Calculated properties

We ran DFT-PBEsol on a neutral potassium vacancy (V(K)) in KMnF2Cl2 (C2/m, No. 12) (24-atom cell, from the pure elements) (remark: not the ground state) and found that its formation energy is 4.36 eV.